Simulation summary

mono-H-terminated Si(100)-(2×1) (one H bonded to each dimer atom), etch step H2O2(g) → H2O (near the surface, with no covalent bond to it) + O (on a further Si and a further Si), with the surface's Si-Si parted (the first reaction of H2O2 near the Si-Ge back bond of (*Ge)2(*GeH)SiH; Ge in place of three of the site's Si neighbours), A = 1.18 nm² per surface cell / r²SCAN+rVV10 / O···O separation in the transition state, a bond that is broken 1.72 Å / lower limit of the imaginary vibrational frequency at the transition state 374 cm-1